Computed values

We ran DFT (r2SCAN) on PdCuZn (Cmmm) and found that its magnetic moment per atom is 0.00 μ_B/atom.
When KLiZn2Bi2 (P-3m1) (temperature: 300) is calculated with scattering in proportion to the density of states in r²SCAN with spin-orbit coupling, the Seebeck coefficient S at 300 K and zero doping for a scattering rate proportional to the density of states is 22 uV/K.